Formula	System	Theory	Remark	Result
pristine TiN(100)	surface Ti atom (bonded to 5 N, and to Cl of the adsorbate; level with the adsorbate-free surface's top heavy atom) beside reacted SiMe3Cl (split into C3H9Si (on N and Ti) and Cl (on Ti)), surface coverage 0.86 nm⁻²	PBEsol ΔSCF on r2SCAN+rVV10 geometries	its lab check passed, but had no case like this; other products may be lower	Ti 2p3/2 relative binding energy (substrate line set to zero) 0.34 eV
bare C54-TiSi2(001)	surface Ti atom (bonded to 7 Si, and to Ga of the adsorbate; level with the adsorbate-free surface's top heavy atom) beside reacted GaEt3 (split into C4H10Ga (on Si and Ti) and C2H5 (on Si and Ti)), coverage 0.64 per nm²	RPBE ΔSCF on r2SCAN+rVV10 geometries	its lab check passed, but had no case like this; the thin slab distorts; the surface is metastable, as it has a lower form; other products may be lower	Ti 2p3/2 relative binding energy (substrate line set to zero) 0.55 eV
hydroxylated anatase TiO2 (001) facet with 4.7 singly coordinated OH groups per nm²	surface Ti atom (bonded to 5 O, and to N of the adsorbate; 1.5 Å below the adsorbate-free surface's top heavy atom) beside intact adsorbed SiMe3(NMe2), surface coverage 0.78 nm⁻²	r2SCAN ΔSCF on r2SCAN+rVV10 geometries	its lab check passed, but had no case like this; the real surface's full reconstruction is left out; at best metastable, as a reacted form is lower; less sure for a transition metal in a compound	Ti 2p3/2 relative binding energy (substrate line set to zero) -0.18 eV; initial-state component of the Ti 2p3/2 binding energy shift with respect to the substrate line -0.20 eV; final-state component of the Ti 2p3/2 CLS (referenced to the substrate line) 0.02 eV